Calculated properties

r2SCAN predicts that Pt3PdSi2 in Cm has a lattice constant a of 6.928 Å, a lattice constant b of 4.051 Å, a lattice constant c of 6.930 Å, a density of 13.46 g/cm³, a mean distance to the nearest neighbour of 2.462 Å and a β of the conventional cell of 108.4 °.